Calculated properties

We ran optB88-vdW//rev-vdW-DF2 on the reaction Ir(cod)Cp(g) + 1/2 chd(g) → Ir(s) + cod(g) + 1/2 C6H6(g) + CpH(g) (chd: 1,3-cyclohexadiene, cod: 1,5-cyclooctadiene) (remark: this method missed its lab check, putting depositions too far uphill) and found that its reaction energy from total electronic energies is -0.34 eV, its ΔG at 200 °C with each gas at 1 bar is -1.29 eV, its ΔG at 300 °C with each gas at 1 bar is -1.47 eV and its ΔG at 400 °C with each gas at 1 bar is -1.66 eV. We ran rev-vdW-DF2 on the reaction 4/3 RuOF4(g) + 4/3 SiH4(g) → Ru(s) + 1/3 RuO4(g) + 4/3 SiF4(g) + 8/3 H2(g) (remark: this method missed its lab check, putting depositions too far uphill) and found that its reaction energy from total electronic energies is -11.03 eV, its ΔG at 200 °C with each gas at 1 bar is -11.79 eV, its ΔG at 300 °C with each gas at 1 bar is -11.93 eV and its ΔG at 400 °C with each gas at 1 bar is -12.09 eV. When the reaction 1/2 NiSi(s) + Si2Cl6(g) → 1/2 NiSi2(s) + 3/2 SiCl4(g) is calculated with RPBE//rev-vdW-DF2 (remark: not checked against measurements), the reaction energy from total electronic energies is -0.12 eV, the ΔG at 200 °C with each gas at 1 bar is -0.39 eV, the ΔG at 300 °C with each gas at 1 bar is -0.44 eV and the ΔG at 400 °C with each gas at 1 bar is -0.49 eV. We ran rev-vdW-DF2 on the reaction Rh(CH2CHCH2)3(g) + Al(C2H5)3(g) → RhAl(s) + 5/2 CH3CHCH2(g) + 15/4 C2H4(g) (remark: this method missed its lab check, putting depositions too far uphill) and found that its reaction energy from total electronic energies is -1.08 eV, its ΔG at 200 °C with each gas at 1 bar is -4.41 eV, its ΔG at 300 °C with each gas at 1 bar is -5.06 eV and its ΔG at 400 °C with each gas at 1 bar is -5.69 eV. When the reaction 1/2 IrSi(s) + Ir(EtCp)(cod)(g) → 1/2 Ir3Si(s) + 39/4 C(s) + 21/4 CH4(g) (cod: 1,5-cyclooctadiene) is calculated with optB88-vdW//rev-vdW-DF2 (remark: this method missed its lab check, putting depositions too far uphill), the reaction energy from total electronic energies is -6.01 eV, the ΔG at 200 °C with each gas at 1 bar is -9.06 eV, the ΔG at 300 °C with each gas at 1 bar is -9.62 eV and the ΔG at 400 °C with each gas at 1 bar is -10.17 eV. We ran RPBE//rev-vdW-DF2 on the reaction Ni(tmeda)Cl2(g) + 3 SiH2Cl2(g) → NiSi2(s) + tmeda(g) + SiCl2(g) + 6 HCl(g) (tmeda: tetramethylethylenediamine) (remark: this method missed its lab check, putting depositions too far uphill) and found that its reaction energy from total electronic energies is 3.55 eV, its ΔG at 200 °C with each gas at 1 bar is 0.66 eV, its ΔG at 300 °C with each gas at 1 bar is 0.11 eV and its ΔG at 400 °C with each gas at 1 bar is -0.45 eV. We ran optB88-vdW//rev-vdW-DF2 on the reaction Co(acac)3(g) + Si2Cl6(g) + 15/2 H2(g) → CoSi2(s) + 2 CH2CO(g) + 5 C2H4(g) + CO(g) + 6 HCl(g) + 3 H2O(g) (acac: acetylacetonate) (remark: this method missed its lab check, putting depositions too far uphill) and found that its reaction energy from total electronic energies is 9.90 eV, its ΔG at 200 °C with each gas at 1 bar is 3.46 eV, its ΔG at 300 °C with each gas at 1 bar is 2.12 eV and its ΔG at 400 °C with each gas at 1 bar is 0.81 eV. When the reaction TiBr4(g) + 4 SiH4(g) → TiSi2(s) + 2 SiBr2(g) + 8 H2(g) is calculated with optB88-vdW//rev-vdW-DF2 (remark: this method missed its lab check, putting depositions too far uphill), the reaction energy from total electronic energies is 2.93 eV, the ΔG at 200 °C with each gas at 1 bar is -0.15 eV, the ΔG at 300 °C with each gas at 1 bar is -0.73 eV and the ΔG at 400 °C with each gas at 1 bar is -1.32 eV.